Calculations on TiVO4 [Pc] ((001)-plane biaxial strain: +0.75%) with DFT (LDA) yield a theoretical E_gap of 0.00 eV. Calculations on CuScTe2 [R-3m] with DFT (PBE) yield a lowest zone-center optical phonon frequency (negative if imaginary) of -25.69 1/cm. Calculations on WMoS3Se [P3m1] (-2.25% biaxial strain in (0001), no Poisson relaxation) with GW (G0W0@PBE) (remark: doubtful) yield a theoretical E_gap of 1.19 eV. With DFT (PBEsol), we obtain for Fe2CoNi [P4/mmm] (-2.25% uniaxial strain along [100]) a volume of 10.7 Å³/atom. Calculations on a sheet of AlN (-0.8% biaxial strain in its plane) with hybrid DFT (HSE06) yield a theoretical min. direct gap of 4.871 eV. Calculations on Au3Ag3Sn2 [Pmm2] with MACE-MPA-0 (machine-learned potential) (remark: without LO-TO splitting) yield a highest Γ-point phonon frequency of 128 1/cm. Calculations on ZrSi2-type hafnium disilicide with r2SCAN+SOC yield an average DOS within approximately ±0.2 eV of the Fermi level of 0.237 states/eV per atom. Calculations on V4Ag5 [I4/mmm] with DFT (PBE) yield a formation energy of 0.20 eV per atom. Calculations on perovskite YVO3 [Pnma] (P21/c starting geometry) with DFT (PBE) yield a magnetic moment of 0.40 Bohr magnetons per atom. With mBJ, we obtain for Cu2GaAlS4 [I-4] ((001)-plane biaxial strain: +2.25%) a theoretical E_gap of 1.63 eV. Calculations on Ge3Si3N8 [R3] (+1.5% [0001] uniaxial strain) with DFT (PBE) yield a m_e* of 0.33 mₑ. Calculations on HgCdSTe [R3m] (at 2 GPa) with Stillinger-Weber (force field) yield a volume of 28.0 Å³/atom. With DFT (PBE), we obtain for Al4P3As [P-4m2] a lowest zone-center optical phonon frequency (negative if imaginary) of 96.31 1/cm, a direction-averaged optical dielectric constant of 8.467 and a directionally averaged long-wavelength refractive index of 2.910. With PET-OMAD-S (machine-learned potential), we obtain for NbSi [Cmmm] a lowest zone-center optical phonon frequency (negative if imaginary) of -73.56 1/cm. With PET-MAD-S 1.6 (machine-learned potential), we obtain for In2PSb [P3m1] (at 3 GPa) a lowest zone-center optical phonon frequency (negative if imaginary) of 39.20 1/cm. Calculations on CsLaZr2O6 [Amm2] (-1% [010] uniaxial strain) with SevenNet-l3i5 (machine-learned potential) yield a strain-induced change in total energy of 0.932 meV/atom and a longitudinal stress in uniaxial tension (+) or compression (−) of -1.956 GPa.